First-principles data

- wurtzite Al0.67Sc0.33N with Ti on 8.33% of the cation sites and C on 8.33% of the anion sites, stress-free, one quasi-random Al28Sc16Ti4C4N44 cell, uniform polarization reversal through the layered hexagonal structure: PBEsol (remark: not checked against measurements) polarisation switching barrier 35.6 meV per formula unit, energy difference between the reversed and initial states at fixed dopant positions 22.3 meV per formula unit, Ps along c (ΔP/2) 94.5 μC/cm²
- sodium- and indium-codoped wurtzite ZnO, with 8.33% and 8.33% of cation sites occupied, respectively, zero pressure, single Zn40Na4In4O48 SQS realization, uniform (no nucleation or domain walls) switching through the layered hexagonal structure: r2SCAN (remark: not checked against measurements) polarisation switching barrier 70.5 meV per formula unit, energy difference between the reversed and initial states at fixed dopant positions 7.0 meV per formula unit, Ps along c (ΔP/2) 77.6 μC/cm²
- wurtzite AlN with In on 8.33% of the cation sites and Lu on 8.33% of the cation sites, stress-free, one quasi-random Al40In4Lu4N48 cell, lowest unconstrained path found for polarization reversal in 48 formula units: HSE06 on r2SCAN+rVV10 geometries (remark: not checked against measurements) polarisation switching barrier 82.5 meV per formula unit
- polar orthorhombic ZrO2 (space group Pca2_1) with 6.25% of the cations replaced by La and 3.12% by Mo, cell relaxed to zero stress, single Zr29La2MoO64 SQS, all units switched together via the tetragonal structure: PBEsol (remark: not checked against measurements) polarisation switching barrier 29.2 meV per formula unit, energy difference between the reversed and initial states at fixed dopant positions -10.2 meV per formula unit, Ps along c (ΔP/2) 50.9 μC/cm²